DFT results

[r²SCAN] Ba2Pt2GaSn3 (space group Cm): shear modulus = 24.2 GPa, Young's modulus = 63.9 GPa, Poisson ratio = 0.32, density = 8.51 g/cm³, hydrostatic bulk modulus = 56.3 GPa, universal anisotropy index = 1.1
[r²SCAN] GaSnGe₂ (space group I4̄2d, tetragonal): electrons per atom (filled shells, Sn 5p) = 2.4, band centre from the Fermi level (filled shells, Sn 5p) = -2.74 eV, electrons per atom (filled shells, Ge 4s) = 1.3, band centre from the Fermi level (filled shells, Ge 4s) = -8.21 eV, electrons per atom (filled shells, Ge 4p) = 2.7, band centre from the Fermi level (filled shells, Ge 4p) = -2.44 eV
[r²SCAN] EuSnTeO6 (space group P312): field gradient Vzz (Te) = 2.93 ×10²¹ V/m², field gradient's asymmetry (Te) = 0.00, field gradient Vzz (O) = 10.1 ×10²¹ V/m², field gradient's asymmetry (O) = 0.77, quadrupole coupling size (O) = 6.22 MHz, highest NQR line (O) = 1.71 MHz
[r²SCAN] Sc3MgCo2 (space group P4/mmm): quadrupole coupling size (Co) = 5.69 MHz, highest NQR line (Co) = 1.22 MHz